## GaBP2 (P-4m2), -2% biaxial strain in the (001) plane
DFT (PBE) results
strain-induced change in total energy: 9.453 meV/atom
mean biaxial stress (tension positive): -4.675 GPa

## CoWGe (P-62m), -3% biaxial strain in the (10-10) plane
PET-OMat-S (machine-learned potential) results
strain-induced change in total energy: 28.65 meV/atom
mean biaxial stress (tension positive): -11.48 GPa

## ordered Si0.5Sn0.5 (Imm2), +2.4% biaxial strain in the (001) plane, other dimensions held
DFT (PBEsol) results
strain-induced change in total energy: 12.00 meV/atom
mean biaxial stress (tension positive): 3.014 GPa

## CoIrRuTa (Pmmm), -0.5% biaxial strain in the (100) plane
PET-OMat-S (machine-learned potential) results
strain-induced change in total energy: 0.725 meV/atom
mean biaxial stress (tension positive): -1.683 GPa

## Ge2BiSb3Te8 (R3m), +1% biaxial strain in the (0001) plane, other dimensions held
PET-MAD-S 1.6 (machine-learned potential) results
strain-induced change in total energy: 1.751 meV/atom
mean biaxial stress (tension positive): 0.909 GPa

## ScInN2 (R-3m), -0.8% uniaxial strain along [0001]
PET-MAD-S 1.6 (machine-learned potential) results
strain-induced change in total energy: 0.731 meV/atom
σ_uniaxial (tensile > 0): -2.575 GPa

## GeSi7 (I-42m), -0.5% biaxial strain in the (001) plane
SevenNet-0 (machine-learned potential) results
strain-induced change in total energy: 0.482 meV/atom
mean biaxial stress (tension positive): -0.742 GPa

## PbHgPt10Si2 (Pmmm), -1% biaxial strain in the (100) plane
PET-OMat-S (machine-learned potential) results
strain-induced change in total energy: 1.737 meV/atom
mean biaxial stress (tension positive): -1.729 GPa

## indium phosphide (InP), -0.5% biaxial strain in the (001) plane
PBE+D3 results
strain-induced change in total energy: 0.331 meV/atom
mean biaxial stress (tension positive): -0.418 GPa

## cementite (iron carbide), +1% uniaxial strain along [001]
SevenNet-0 (machine-learned potential) results
strain-induced change in total energy: 0.485 meV/atom
σ_uniaxial (tensile > 0): 1.669 GPa

## Co2PtPdO4 (C2/m), +3% biaxial strain in the (100) plane, other dimensions held
PET-OMAD-S (machine-learned potential) results
strain-induced change in total energy: 26.69 meV/atom
mean biaxial stress (tension positive): 13.01 GPa

## ordered Ge1.5Si1.5N4 (P-6), +1% uniaxial strain along [0001]
DFT (PBEsol) results
strain-induced change in total energy: 1.444 meV/atom
σ_uniaxial (tensile > 0): 4.195 GPa